First-principles data

Within r²SCAN+rVV10, C4H12B10O4 (P-1) is found to have an average Bader volume of C of 7.4 Å³, an average Bader volume of H of 9.2 Å³, an average Bader volume of B of 5.6 Å³ and an average Bader volume of O of 17.3 Å³.